Q: What does DFT-HSE06 give for a sheet of AsP5 (remark: doubtful)?
A: The valence band maximum below the vacuum level is 5.55 eV.

Task: estimate the DFT (LDA) result for a two-dimensional crystal of SiAs2.
Answer: valence band maximum below the vacuum level 5.41 eV